Simulation summary

compound, space group, theory, remark, result
monoclinic C₃H₁₀N₉NaO₅, Pc, HSE06 hybrid DFT, -, computed least direct gap 4.18 eV; computed band gap with spin-orbit coupling 4.07 eV
triclinic YbMn(PO₄)₂, P1̄, HSE06 hybrid DFT, -, computed least direct gap 3.48 eV
NaZnRhF6, P-31c, HSE06 hybrid DFT, -, computed least direct gap 4.71 eV; computed band gap with spin-orbit coupling 4.63 eV
monoclinic NaLi₂Sc₃S₆ (sodium lithium scandium sulfide), C2/m, HSE06 hybrid DFT, -, computed least direct gap 2.80 eV; computed band gap with spin-orbit coupling 2.58 eV
tetragonal Fr₂PCl₅, I4mm, HSE06 hybrid DFT, -, computed least direct gap 4.11 eV; computed band gap with spin-orbit coupling 3.94 eV; computed least direct gap with spin-orbit coupling 4.11 eV
half-Heusler ZrPdPb, F4̄3m, r2SCAN meta-GGA, -, computed least direct gap 1.22 eV; computed band gap with spin-orbit coupling 0.42 eV
rhombohedral Ce₅Gd₂O₁₃ (cerium gadolinium oxide), R3m, HSE06 hybrid DFT, -, computed least direct gap 2.85 eV
monoclinic KNpV₂O₈ (potassium neptunium vanadium oxide), C2/m, HSE06 hybrid DFT, -, computed least direct gap 2.88 eV
orthorhombic RbCuCl₃ (rubidium copper trichloride), Pbcn, r2SCAN+U+rVV10, -, computed least direct gap 1.43 eV
monoclinic TbBrCl₂, C2/m, HSE06 hybrid DFT, 4f levels left out, computed least direct gap 5.54 eV
monoclinic Gd₂Ge₂O₇ (gadolinium digermanate), C2/m, HSE06 hybrid DFT, -, computed least direct gap 5.75 eV
hexagonal C₉H₉BN₆O₃, P6₃/m, HSE06 hybrid DFT, -, computed least direct gap 4.49 eV; computed band gap with spin-orbit coupling 4.49 eV
orthorhombic Cs₆Ni₅F₁₆ (cesium nickel fluoride), Cmce, HSE06 hybrid DFT, -, computed least direct gap 6.21 eV
triclinic Ca₄Y₂Al₇Cr₂SiO₂₄, P1, r2SCAN+U, -, computed least direct gap 0.40 eV
orthorhombic Rb₅Au₂OCl, Immm, HSE06 hybrid DFT, -, computed least direct gap 1.88 eV; computed band gap with spin-orbit coupling 1.83 eV; computed least direct gap with spin-orbit coupling 1.83 eV
RbKCa2As2, P4mm, HSE06 hybrid DFT, -, computed least direct gap 2.29 eV; computed band gap with spin-orbit coupling 2.06 eV
orthorhombic C₅H₉GdN₂O₈, C222₁, HSE06 hybrid DFT, -, computed least direct gap 6.44 eV
trigonal Sr₃CaRe₂N₆ (strontium calcium rhenium nitride), P3̄m1, HSE06 hybrid DFT, -, computed least direct gap 2.82 eV; computed band gap with spin-orbit coupling 2.75 eV; computed least direct gap with spin-orbit coupling 2.75 eV
trigonal NaMgNpCl₆ (sodium magnesium neptunium chloride), P3̄1c, HSE06 hybrid DFT, -, computed least direct gap 3.97 eV
monoclinic CaV₄O₆ (calcium vanadium oxide), P2₁/m, HSE06 hybrid DFT, -, computed least direct gap 0.68 eV
trigonal Ba₃Te₂Se, P3̄m1, HSE06 hybrid DFT, -, computed least direct gap 2.71 eV; computed band gap with spin-orbit coupling 2.06 eV; computed least direct gap with spin-orbit coupling 2.48 eV
rhombohedral CsK₂PuCl₆ (cesium potassium plutonium chloride), R3, HSE06 hybrid DFT, -, computed least direct gap 3.77 eV
RbSc2Br6, C2/m, HSE06 hybrid DFT, -, computed least direct gap 1.54 eV
monoclinic Sr₂Fe(PO₄)₃, C2/c, HSE06 hybrid DFT, -, computed least direct gap 2.00 eV